LDA gives Ag2 Ga1 Zr1 (space group Fm-3m, cubic) a density of states within about 0.2 eV of the Fermi level of 0.334 states/eV per atom and a mean Fermi velocity of 7.045 10⁵ m/s.